Calculated properties

Task: estimate the r²SCAN result for NbCoP (210) in Pnma, No. 62 (terminated by P over Nb).
Answer: surface energy 1.99 J/m²

Task: estimate the r2SCAN with HSE06 band edges result for a Si substitutional on Al (Si_Al) in Ca3AlN3 in P2_1/c, No. 14 (in the growth environment that most promotes this defect) (remark: further charges may be stable).
Answer: formation energy with Fermi level in mid gap 0.31 eV